Computed values

formula, method, remark, result
non-crystalline Si0.63Al0.37O1.105N0.473, r²SCAN+rVV10, a learned potential made the glass, density 2.804 g/cc; elastic modulus 140.760 GPa; mean number of nearest neighbours around a cation 4.092; bond length averaged over all bonds 1.727 Å; formation energy -2.389 eV atom⁻¹
non-crystalline 58.6ZnO–30.9SnO2–10.5Ga2O3 (mol%), r²SCAN+rVV10, a learned potential made the glass, density 5.802 g/cc; elastic modulus 104.533 GPa; mean number of nearest neighbours around a cation 4.749; bond length averaged over all bonds 1.996 Å; formation energy -1.711 eV atom⁻¹
amorphous Ge40Te36Se24, r²SCAN+rVV10, a learned potential made the glass, density 5.10 g/cc
non-crystalline 51.8Al2O3–23.7Ta2O5–24.6SiO2 (mol%), a learned potential, -, density 4.344 g/cc; total atomic number density 75.718 atoms/nm³; mean cation co-ordination number 4.630